DFT (LDA) predicts that hexagonal ordered Hf0.5Zr0.5(10-10) surface (P-6m2, hexagonal) has a surface energy of 2.0 J/m2. DFT (r2SCAN) predicts that hexagonal AlFe3Nb2(11-20) surface (P63/mmc, hexagonal) has a surface energy of 2.5 J/m2. r2SCAN+rVV10 gives monoclinic Bi4Pb5(31-1) surface (C2/m, monoclinic) a surface energy of 0.4 J/m2. r2SCAN+rVV10 gives the (131) surface of LaGeBi (Cmcm) a surface energy of 0.9 J/m2. DFT (r2SCAN) gives orthorhombic CdPd3La2(103) surface (Pnma, orthorhombic) a surface energy of 1.1 J/m2. DFT (r2SCAN) gives trigonal Ru2BaO6(10-12) surface (P-31m, trigonal) a surface energy of 0.8 J/m2. DFT (r2SCAN) predicts that cubic SnPtZr6(312) surface (Pm-3, cubic) has a surface energy of 1.8 J/m2. r2SCAN+U+rVV10 gives orthorhombic VLa3O6(201) surface (Cmc21, orthorhombic) a surface energy of 1.1 J/m2.